Computed values

Within GGA-PBEsol, Sc4Ga2N (I4/mmm) is found to have a bulk modulus of 93 GPa.
CdHgSTe (Pm) was studied in GGA-PBEsol, where its bulk modulus equals 49 GPa.
Within MACE-MPA-0 (machine-learned potential), Pd2Si (Fm-3m) is found to have a bulk modulus of 137 GPa.
Within SevenNet-0 (machine-learned potential), Fe7Pt (Im-3m) is found to have a bulk modulus of 161 GPa.